formula  theory  USFE [J/m2]  tetragonal shear modulus C′ [GPa]  Peierls stress σ$_P$ [GPa]
unstrained W  VASP (PBE) with frozen cores  2.11  156  1.68
unstrained W-10Re alloy  VASP (PBE) with frozen cores  1.93  164  0.879